Calculated properties

* HfO₂ (#29), Mg–H complex (Mg_Hf–Hᵢ): HSE06 (remark: shallow levels aren't counted) lowest stable charge -3 e